Bi₂Sn₂Mg (space group Cmc2₁) was studied in vdW-DF3-opt2, where its density of states within about 0.2 eV of the Fermi level equals 0.384 states/eV per atom. Within HSE06, AlB₃N₄ (space group Pm) (-0.5% axial strain in the [001] direction) is found to have a calculated band gap of 4.27 eV. Sn₇Si (space group R3m) ((11-20) biaxial strain, ε = +0.75%) was studied in HSEsol, where its density of states within about 0.2 eV of the Fermi level equals 0.030 states/eV per atom, its energy relative to the unstrained cell equals 1.175 meV/atom and its mean in-plane stress, positive in tension equals 0.781 GPa. HfCo₂Ge₂ (space group I4/mmm) was studied in mBEEF, where its density of states within about 0.2 eV of the Fermi level equals 0.437 states/eV per atom. In₂P₃N₅ (space group I-4m2) (at 2 GPa) was studied in PET-OMat-S (machine-learned potential) (remark: without LO-TO splitting), where its top optical phonon equals 470 cm⁻¹. Within PBEsol, Ac2SeSBr2 (space group P-4m2) is found to have a mean electronic relative permittivity of 5.215, a long-wavelength refractive index (mean over directions) of 2.284 and a birefringence (extraordinary less ordinary index) of -0.113. Within N12, Zn₃La₂Sc (space group P4/mmm) is found to have an energy of formation of -0.27 eV per atom. Within CHGNet 0.3.0 (machine-learned potential), VNbO₅ (space group P4/nmm) (at 6 GPa) is found to have a volume of 13.2 Å³ per atom. Within PBEsol, La₂Mg₃Ba (space group P4/mmm) (-4.5% axial strain in the [110] direction) is found to have a density of states within about 0.2 eV of the Fermi level of 0.935 states/eV per atom, an energy relative to the unstrained cell of 9.457 meV/atom and a uniaxial stress, positive in tension of -2.035 GPa. VHfB₄ (space group Pmma) (SL with (m, n) = (2, 2)) was studied in r2SCAN, where its volume equals 8.9 Å³ per atom. Cd₂MgPClI₂ (space group Pm) was studied in HSE06, where its calculated band gap equals 2.37 eV. Within HSE06, SrTiPt (space group P4/nmm) is found to have a volume of 25.2 Å³ per atom. Within WC, MnTi₃Co₄ (space group Im-3m) is found to have a net moment of 0.80 μB per atom. Within WC, Ga₅Sr (space group P6/mmm) is found to have a density of states within about 0.2 eV of the Fermi level of 0.415 states/eV per atom. Within r2SCAN, V₂TiSi₆ (space group C222) (using the TiNb₂Si₆ cell parameters) is found to have an electron-phonon coupling constant λ of 0.273 and an electrons' mean free path at 300 K of 9.347 nm. Within LDA, SnIn₂MgAs₄ (space group I-42m) is found to have an elastic constant C44 of 33.49 GPa, a Poisson's ratio (Hill average) of 0.308, a longitudinal speed of sound in a polycrystal of 4.199 km/s, a transverse speed of sound in a polycrystal of 2.212 km/s and an elastic Debye temperature of 243.9 K.